BeLiP in No. 129 by DFT-HSE06 -> ΔHf -0.66 eV atom⁻¹
ZnIr2Mn in No. 225 by DFT-r2SCAN -> ΔHf -0.34 eV atom⁻¹
Cu5S4 in P3m1 by DFT-r2SCAN -> ΔHf -0.23 eV atom⁻¹
SnZr3O7 in No. 11 by DFT-r2SCAN -> ΔHf -3.19 eV atom⁻¹
CoNb18Ta9B36 in No. 44, spin-unpolarized by DFT-r2SCAN -> ΔHf -0.72 eV atom⁻¹
VCo2Ge in No. 225 by DFT-r2SCAN -> ΔHf -0.24 eV atom⁻¹
BiSbTeSe2 in No. 160 by HSE06+D3 -> ΔHf -0.31 eV atom⁻¹
Sc15Bi16YO48 in No. 146 by r2SCANh -> ΔHf -2.54 eV atom⁻¹
Li3As in No. 194 by DFT-PBEsol -> ΔHf -0.71 eV atom⁻¹ [experiment: formation enthalpy = -340 kJ/mol, or -0.881 eV/atom]
ordered Hf1.5Zr0.5N in No. 38 by DFT-r2SCAN -> ΔHf -1.36 eV atom⁻¹
alpha-AlCaF5 by DFT-r2SCAN -> ΔHf -4.04 eV atom⁻¹
Nb4Ta4CuAg7O24 in No. 107 by DFT-HSE06 -> ΔHf -2.00 eV atom⁻¹
ordered MgTe0.75Se0.25 in No. 115 by r2SCAN+rVV10 -> ΔHf -1.12 eV atom⁻¹
MnGa2 in P4/mmm by r2SCAN+rVV10 -> ΔHf -0.17 eV atom⁻¹
WTaB in No. 12, spin-unpolarized by DFT-r2SCAN -> ΔHf -0.46 eV atom⁻¹
GdK3I3Br3 in No. 146 by r2SCAN+rVV10 -> ΔHf -1.82 eV atom⁻¹